DFT results

CdSnO2 (P4mm) by PBE+D3(BJ) → electron band mass 0.37 m0
Ge2BiGaS5 (P3m1), under 1.5 GPa by rev-vdW-DF2 (remark: doubtful: the gap is so narrow that the bands may be inverted) → electron band mass 0.25 m0